Computed values

Task: estimate the HSE result for an O vacancy with added 2 F near the interface of amorphous HfO2 on amorphous In3GaZn2O8 (6.4 Å into the amorphous In3GaZn2O8 from interface 1) (remark: one site in one model; a lower structure may be missing; not checked against measurements).
Answer: Eb (positive = bound) vs. 2 isolated interstitial F atoms 5.4 Å into a-In3GaZn2O8, EF at the VBM of a-In3GaZn2O8 1.64 eV and energy gained by binding 2 separate interstitial F atoms from 5.4 Å into a-In3GaZn2O8 (positive if bound), EF at the middle of the a-In3GaZn2O8 band gap 1.64 eV